Simulation summary

| crystal | space group | functional | result |
|---|---|---|---|
| FeSn3Se | Pm-3m | r²SCAN shifted to the HSE06 gap | coefficient of direct absorption for 589 nm light 5.8 per μm; theoretical maximum power conversion efficiency of a 0.5 μm thick solar cell from direct absorption 17.0 % |
| Ag2ZnF5 | Cc, monoclinic | r2SCAN meta-GGA | zinc electric field gradient (Vzz) 3.79 ×10²¹ V/m²; asymmetry parameter of the electric field gradient at Zn 0.34; Zn quadrupolar coupling constant CQ (absolute value) 11.2 MHz; highest nuclear quadrupole resonance frequency of zinc 3.28 MHz |